DFT results

With rev-vdW-DF2, we obtain for CH$_{2}$C(O)CHN(CH$_{2}$)CH$_{2}$O(ads) → CH$_{2}$N(CH$_{2}$)CHC(CH$_{2}$)O(ads) + O(ads) on the Cu(111) surface (remark: not checked against measurements) a reaction energy relative to isolated adsorbed species, without coadsorbate interactions of 0.51 eV.
With HSE, we obtain for a substitutional nickel impurity at the silicon site (NiSi) in Si$_{2}$N$_{2}$O in No. 36 (most stable configuration of each charge state) (remark: the supercell may bias an open shell's anisotropy; not checked against measurements) a change in charged-state formation energy at E$_{F}$ = VBM, q = -2, hydrostatic ΔV/V = -1.5% of 186 meV, a change in charged-state formation energy at E$_{F}$ = VBM, q = -2, hydrostatic ΔV/V = +1.5% of -188 meV, a change in defect formation energy at -2% biaxial strain in the (001) plane for charge state -2, with the Fermi level at the VBM of 448 meV, a change in defect formation energy at +2% biaxial strain in the (001) plane for charge state -2, with the Fermi level at the VBM of -490 meV, a ΔE$_{f}$ (q = -2, E$_{F}$ = E$_{VBM}$) at -1% strain under uniaxial stress along [100] of 121 meV and a ΔE$_{f}$ (q = -2, E$_{F}$ = E$_{VBM}$) at +1% strain under uniaxial stress along [100] of -139 meV.
With r²SCAN, we obtain for an O atom (bonded to 1 In, 1 Ga and 1 Zn; 3.36 Å from the defect) at interstitial H (charge -1; as a hydroxyl; nearest metals Zn at 2.1 Å, Ga at 2.3 Å, Ga at 2.5 Å, In at 2.9 Å and In at 3.2 Å) in a-InGaZnO$_{4}$ (cooling rate 270 K/ps) (remark: not checked against measurements; a learned potential made the glass; metals trap two of the electrons, and in HSE06 such forms are almost never as stable as charge +1; includes a lasting rearrangement of the glass; without the cell's charged background, about 0.2 eV higher per unit of positive charge; with the core hole its sign may differ) an O 1s binding energy shift without final-state effects, relative to the O average in the defect-free film of -0.65 eV and a change in the atom's initial-state O 1s binding energy on introducing the defect of -0.47 eV.
With PBEsol on r2SCAN+rVV10 geometries, we obtain for anatase TiO2 with 1 Sn for Ti in 16 formula units (stress-free, space group P-4m2, the ideal anatase cell's axes a ≤ b) (remark: not checked against measurements) an average Born effective charge of O along the a axis of -3.16 e, an average Born effective charge of O along the b axis of -3.16 e and an average c-axis Born charge of oxygen of -2.79 e.
Calculations on an indium–vacancy defect pair (InHf–VO) in monoclinic HfO$_{2}$ in No. 14 (O sublattice position coordinated by 3 Hf atoms, mean separation 2.08 Å, total spin magnetization 1 μB (charge state +2), 0 μB (charge state +1)) with HISS (remark: the host also self-traps holes; from an extrapolated curve; such barriers missed their lab check, and real ones can be far lower) yield a height of the crossing point above the initial-state minimum in the configuration coordinate diagram, hole capture at q = +1 of 0.09 eV and a hole capture barrier from Marcus theory (initial charge state +1) of 0.09 eV.
Calculations on Al$_{6}$Re in No. 63 with TASK (remark: not checked against measurements) yield a G/A (ballistic) across (001) of 0.316 ×10¹⁵ S/m², a G/A (ballistic) across (100) of 0.185 ×10¹⁵ S/m², a G/A (ballistic) across (010) of 0.281 ×10¹⁵ S/m², a G/A (ballistic) across (110) of 0.234 ×10¹⁵ S/m², a G/A (ballistic) across (101) of 0.238 ×10¹⁵ S/m² and a G/A (ballistic) across (011) of 0.281 ×10¹⁵ S/m².
Calculations on an O atom (bonded to 1 In, 1 Ga and 2 Zn; 3.91 Å from the defect) at an O vacancy holding one H (charge +1; as H on metal; the missing O was bonded to 1 In and 2 Ga; nearest metals Ga at 2.0 Å, In at 2.0 Å, Ga at 2.4 Å, Ga at 3.5 Å and Zn at 3.5 Å) in amorphous In-Ga-Zn-O (In:Ga:Zn = 2:3:1) with HSE06 on r2SCAN geometries (remark: such values missed their lab check; a learned potential made the glass) yield a C_Q(¹⁷O) of 2.93 MHz.
With rev-vdW-DF2, we obtain for an ordered monolayer of the thiol C8H18S (R-SH → RS* + H*, R = octyl, H* on a surface anion) on clean ($\bar{1}$11) surface of monoclinic ZrO$_{2}$ (remark: not checked against measurements; a small difference, which magnifies errors; at one density or more, protons moved, so the layer isn't quite the equation's product) a ΔE$_{rxn}$ per additional molecule for a coverage change from 2.25 to 4.51 nm⁻² (exothermic if negative) of -1.3 eV.
With PBEsol on r2SCAN geometries, we obtain for W dissolved in RuAl in No. 221 (chemical potentials bounded by the elemental phases or spontaneous vacancy formation, competing compounds not considered) (remark: the same calculation in r2SCAN missed its lab check; this route is in doubt) an equilibrium activation energy for diffusion by the Ru vacancy mechanism, relative to its most stable site (Ru-rich limit) of 6.16 eV, an equilibrium E$_{a}$ for Al-vacancy-assisted diffusion from the ground-state site, Ru-rich of 7.11 eV, an equilibrium E$_{a}$ for Ru-vacancy-assisted diffusion from the ground-state site, Al-rich of 2.54 eV and an equilibrium activation energy for diffusion by the Al vacancy mechanism, relative to its most stable site (Al-rich limit) of 8.49 eV.
With HISS + one-dimensional multiphonon theory with HSE06 coupling, we obtain for Sn on Zn's site in zinc-blende ZnS in F-43m (net spin 0 μB at charge +2 and 1 μB at charge +1) (remark: from an extrapolated curve; other routes probably dominate; such values missed their lab check badly, and real capture can be far faster) a σ$_{n}$(T = 300 K) for direct multiphonon capture of an electron at a defect of charge +2 of 3.2e-17 cm².
Calculations on the amorphous phase of CoSi$_{2}$ (formed by rapid cooling of the melt) with r2SCAN on PBEsol geometries (remark: not fully relaxed; a learned potential made the glass) yield an electronic density of states at the Fermi energy of 0.32 states/(eV atom) and an energy above the Fm-3m crystal of 0.333 eV/atom.
With rev-vdW-DF2, we obtain for the dissociation of adsorbed MoO$_{2}$Cl into adsorbed MoO$_{2}$ and Cl on Mo/Si-terminated tetragonal MoSi$_{2}$(110) (remark: this method puts whole depositions too far uphill) a reaction energy relative to isolated adsorbed species, without coadsorbate interactions of 0.03 eV.
Calculations on randomly distributed substitutional Al on Mo sites in Mo$_{3}$Al in No. 223 (16% of Mo sites, equivalent to 12.0 per 100 total lattice sites) with GGA-PBEsol yield a crystallographic density D$_{x}$ of 7.85 g/cc and a volume dilatation referred to a perfect lattice of as many sites (uncertain by no less than 0.5 percentage points) of 0.8 %.
Calculations on interstitial chlorine ($\mathrm{Cl_{i}}$) diffusion in CoAl in No. 221 with r2SCAN+rVV10 on rescaled r2SCAN geometries (remark: not checked against measurements; run without spin, though r2SCAN would give the crystal moments; the small cell strains the interstitial, raising its energy; the small cell strains the saddle, raising its energy) yield a migration barrier for 3D diffusion without ZPE correction of 0.31 eV and a 3D diffusion barrier with r2SCAN zero-point correction of 0.30 eV.
Calculations on monomeric trimethylaluminum on bare IrO$_{2}$(110) (molecular adsorption, coverage 0.83 nm⁻²) with r2SCAN+rVV10 (remark: the thin slab distorts; at best metastable, as a reacted form is lower in r2SCAN+rVV10) yield a surface preparation energy (distortion to the adsorption geometry) of 0.20 eV, an adsorbate distortion energy of 0.63 eV, an adsorbate-surface interaction energy E$_{int}$ at the adsorbed geometry of -3.09 eV and an adsorption energy contribution from nonlocal vdW correlation of -0.50 eV.
With r2SCAN+rVV10//rev-vdW-DF2, we obtain for cleavage of CHCCH* into CHC* and CH* on PtSi(011) terminated by Si (axis convention b < a < c) (remark: the same calculation in rev-vdW-DF2 missed its lab check) an activation energy from the adsorbed reactant of 3.09 eV.
With G0W0 from r2SCAN + r2SCAN relaxation energies, we obtain for a substitutional indium impurity at the barium site (InBa) in rhombohedral BaTiO$_{3}$ (remark: a charge may not be stable; the host's gap is unsure; not converged with the cell's size; not checked against measurements) a (1+/0) charge transition level above the VBM of 2.58 eV and a (0/1-) charge transition level above the VBM of 2.63 eV.
With binary-encounter-Bethe (BEB) theory on Hartree-Fock orbitals with an ωB97M-V threshold, we obtain for gaseous RuO3F (name: fluorotrioxoruthenium) (remark: not checked against measurements; its ionization threshold is unsure; Hartree-Fock's electronic state may differ from DFT's) an electron-impact total ionization cross section (TICS) at 12 eV of 0.0309 Å², an electron-impact total ionization cross section (TICS) at 15 eV of 0.200 Å², an electron-impact total ionization cross section (TICS) at 20 eV of 1.09 Å², an electron-impact total ionization cross section (TICS) at 30 eV of 3.54 Å², an electron-impact total ionization cross section (TICS) at 50 eV of 6.24 Å² and an electron-impact total ionization cross section (TICS) at 70 eV of 7.37 Å².
With HSE06-D3(BJ)//r2SCAN+rVV10, we obtain for dimethylbis(methylcyclopentadienyl)hafnium adsorbed on a full inhibitor layer of acetic acid (bound by AcOH + NH2* → C2H3O2* + NH3; 4.3 per nm²), less one molecule per cell, on a-Si$_{3}$N$_{4}$ slab terminated by NH$_{2}$ (4.3 nm⁻²) and NH (4.3 nm⁻²) (1.16 nm² of surface per supercell) (remark: not checked against measurements; crowded by its periodic images; one patch of a glass that a learned potential made; the slab has a lower form) a molecular adsorption energy, E(surface + molecule) − E(surface) − E(molecule) of -0.98 eV.
Calculations on Y-substituted wurtzite GaN (33.3% cation-site substitution) ((0001) monodomain film, in-plane biaxial strain 0%, a single quasi-random Ga$_{32}$Y$_{16}$N$_{48}$ configuration) with r²SCAN (remark: not checked against measurements) yield an elastic stiffness constant C$_{11}$ of 233 GPa, an elastic stiffness constant C$_{12}$ of 125 GPa, an elastic stiffness constant C$_{13}$ of 115 GPa, an elastic stiffness constant C$_{33}$ of 214 GPa and an elastic stiffness constant C$_{44}$ of 63 GPa.
With r2SCAN ΔSCF, we obtain for a Ti atom (bonded to 1 O at 1.78 Å and 5 N at 2.08 to 2.38 Å; bonded to the added O; 0.3 Å outside the electrode's outer plane) at interstitial O (2.0 Å into the amorphous SiO2 from the electrode's outer plane) in a stack of amorphous SiO$_{2}$ sandwiched between TiN(001) electrodes with 1.7 additional O atoms/nm² (remark: atoms' shifts narrowly missed their lab check; one small model of the interface) a Fermi-level-referenced Ti 2p3/2 binding energy (calibrated with one measured line) of 456.04 eV and a Ti 2p binding energy shift with respect to the average peak position within the electrode without the defect of 0.95 eV.
Calculations on a missing O atom near the interface of SiO$_{2}$ with 4H-SiC(11$\bar{2}$0) (within a-SiO$_{2}$, 1.7 Å beyond interface 2, first shell of 2 Si) with HSE (remark: one site in one model; the defect moves or rebonds away from this site; this method missed its lab check) yield an isotropic 29Si hyperfine parameter at the most spin-polarized atom in charge state +1 of -567.3 MHz.
With r²SCAN, we obtain for an O atom (bonded to 3 In; 3.66 Å from the defect) at an O vacancy holding one H (charge -1; as H on metal; the missing O was bonded to 1 In, 1 Ga and 1 Zn; nearest metals Zn at 1.8 Å, In at 1.8 Å, In at 2.8 Å, In at 2.9 Å and Ga at 3.1 Å) in amorphous In-Ga-Zn oxide (In:Ga:Zn = 4:2:3) (remark: such values missed their lab check; a learned potential made the glass; metals trap two of the electrons, and in HSE06 such forms are almost never as stable as charge +1; the sign means little, as η is near 1) a C_Q(¹⁷O) of -4.08 MHz and a quadrupolar asymmetry parameter η$_{Q}$ of 0.97.
With r2SCAN ΔSCF, we obtain for the metal atom (of those within 4 Å) whose 1s level changes most at interstitial H (charge +1) in amorphous In-Ga-Zn-O (In:Ga:Zn = 1:2:1) (remark: not checked against measurements; a learned potential made the glass; without the cell's charged background, about 0.2 eV higher per unit of positive charge; some sites include a lasting rearrangement of the glass) a Zn 2p ⟨ΔE$_{b}$⟩ over 5 Zn sites (zero at the mean Zn binding energy of the film without defects) of 0.28 eV, a Zn 2p CLS (min. of 5 Zn sites, site BE minus average Zn BE in the defect-free film) of 0.18 eV and a Zn 2p BE shift vs. the defect-free film's Zn mean (highest of 5 sites occupied by Zn) of 0.37 eV.